1. diffusion of Pd along the Σ11 (113)[1$\bar{1}$0] symmetric tilt GB in fcc Rh: RPBE (remark: the same calculation in r2SCAN missed its lab check) energy of the segregated solute minus that at its most stable site in bulk Rh -0.16 eV